Compound, Symmetry, Case, Theory, Remark, Result
TaMo2Se4Te2, P3m1, -, SCAN+rVV10, -, formation energy -0.50 eV/atom
NiCo5Ge3, P63/mcm, -, r²SCAN, -, net magnetization 0.30 μB/atom
BaV2HfO6, P4/mmm, -, r²SCAN, -, volume per atom 11.4 A^3/atom
Sc2Ni3MnGe4, P-4m2, -, PBEsol+DMFT, -, largest local d moment surviving at long times in the paramagnet 2.235 μB; instantaneous d-shell moment (maximum over sites) 2.796 μB
IrCo2PtSi4, Pmmm, -, MVS, -, density of states within about 0.2 eV of the Fermi energy 0.362 states/eV per atom; spin polarisation of the electronic states near the Fermi level -0.98 %; largest local spin magnetic moment μ_spin 0.924 μB
Pt2Pd5, C2/m, "+2% biaxial strain in the (001) plane, other dimensions held", r²SCAN, -, density of states within about 0.2 eV of the Fermi energy 1.983 states/eV per atom; energy relative to the unstrained structure 15.91 meV per atom; average in-plane stress (σ_xx + σ_yy)/2 (tensile > 0) 7.925 GPa
InZr3C2 MAX phase, -, -, PET-OMat-S (machine-learned potential), -, volume per atom 16.7 A^3/atom
Na2TlPO4, I-42m, -, PBEsol+D3(BJ), -, electron effective mass m* 0.67 mₑ
CaMnAlIn2, P4/mmm, -, rMS-RPBEl, not the ground state; doubtful, calculated E_g 0.00 eV
Ba2FeF6, I4/mmm, spins alternating (110) planes, r²SCAN, -, volume per atom 15.2 A^3/atom
Zn2InSb2, I4/mmm, -, HSE06, -, density of states within about 0.2 eV of the Fermi energy 0.270 states/eV per atom
CBr2Se4, Pna21, -, rMS-RPBEl, doubtful: it includes the strain energy of another functional's geometry, formation energy 0.23 eV/atom
NbIrCo2, Amm2, -1% uniaxial strain along [010], SevenNet-0 (machine-learned potential), -, energy relative to the unstrained structure 0.693 meV per atom; uniaxial stress σ (positive in tension) -1.643 GPa
Sc4AuAg2Cd, R-3m, -, PBEsol, -, formation energy -0.45 eV/atom
chalcopyrite cadmium tin phosphide, I-42d, +1.5% biaxial strain in the (001) plane, PBEsol, -, energy relative to the unstrained structure 2.076 meV per atom; average in-plane stress (σ_xx + σ_yy)/2 (tensile > 0) 1.173 GPa
In2Te2ClBr, Cm, -, r2SCAN+D3(BJ), -, calculated E_g^dir 1.641 eV
Cs3MoO3Br3, R3, -, r²SCAN, doubtful, electron effective mass m* 4.58 mₑ
Ag2CoI4, P-42m, spins parallel, LDA, doubtful: it relaxed to a cell whose proportions differ from the given one's by over 8%, volume per atom 33.9 A^3/atom
Pd6CuAuIn2, P-1, -, HSEsol+SOC, -, calculated E_g 0.00 eV
KInS, Cmcm, -, HSE06, -, calculated E_g^dir 0.968 eV
BaGd2Te3, C2/m, -, r²SCAN, -, density of states within about 0.4 eV of the Fermi energy 0.789 states/eV per atom; largest local spin magnetic moment μ_spin 7.201 μB
NiAgAs, F-43m, -, PBEsol, -, density of states within about 0.2 eV of the Fermi energy 0.619 states/eV per atom; ⟨v_F⟩ 5.925 10⁵ m/s; Hill shear modulus 9.48 GPa; isotropic Young's modulus in the Voigt–Reuss–Hill (VRH) scheme 27.74 GPa; C11 152.2 GPa; C12 111.2 GPa
Al4As3Sb, P-4m2, -, HSE06, -, volume per atom 24.4 A^3/atom
CrRh, Pm-3m, -, WC, -, density of states within about 0.2 eV of the Fermi energy 1.254 states/eV per atom; ⟨v_F⟩ 2.771 10⁵ m/s; spin polarisation of the electronic states near the Fermi level 84.01 %; largest local spin magnetic moment μ_spin 2.435 μB